r2SCAN+rVV10 shifted to the HSE06 gap run on K3YBi2Se6 [C2/m] finished: static refractive index n(0) = 2.71, high-frequency dielectric constant = 7.36, index of refraction n for 589 nm light = 3.04, long-wavelength birefringence = 0.262, birefringence Δn at 589 nm = 0.413, threshold energy for direct absorption of 1 per micrometer = 2.93 eV
r2SCAN run on Hf2Co2Ni [Immm] finished: mean atomic volume = 14.7 Å³ per atom
r2SCAN shifted to the HSE06 gap run on Rb2SrTa2O7 [I4/mmm] finished: n(E ⊥ c) at 589 nm = 1.97, real part of the refractive index for E ∥ c at 589 nm = 2.02
r2SCAN+rVV10 run on YSc2Te4 [C2/m] finished: mean atomic volume = 30.4 Å³ per atom
r2SCAN run on Fe3Pd3Pt2 [Cmmm] finished: distance between the nearest iron and palladium atoms = 2.62 angstrom, distance between the nearest iron and platinum atoms = 2.68 angstrom
r2SCAN+rVV10 run on C6H10N8O8Zn3 [P21/c] finished: electron effective mass mn* (density of states) = 6.8 m₀, conduction band effective density of states Nc at 300 K = 4.5e+20 cm⁻³, energy difference between the first and second conduction bands = 0.00 eV, mh = 2.6 m₀, hole density-of-states effective mass = 6.9 m₀, effective density of states in the valence band at 300 K = 4.6e+20 cm⁻³
r2SCAN run on MnAgAuAl [F-43m] finished: plasma energy = 7.05 eV, rms Fermi velocity ⟨v_F²⟩^(1/2) = 9.12 ×10⁵ m/s, λ × ρ0 = 10.3 ×10⁻¹⁶ Ω m², degree of transport spin polarisation = 50 %
r2SCAN run on NaAlO2 [P41212] finished: electron band mass = 0.45 m₀
r2SCAN run on Lu3Ir2Ge3 [Cmcm] finished: 450 nm reflectance = 41 %, 550 nm reflectance = 41 %, 633 nm reflectance = 48 %, 650 nm reflectance = 48 %
r2SCAN run on CaW2Al4 [I4/mmm] finished: mean atomic volume = 17.3 Å³ per atom
r2SCAN run on RhO(OH) [Pmn21] finished: effective hole mass parallel to b = 1.6 m₀, effective mass of holes in the c direction = 3.4 m₀, mh* along a = 3.9 m₀
r2SCAN+rVV10 run on Ra4CaS5 [R-3m] finished: ΔEf = -2.28 eV/atom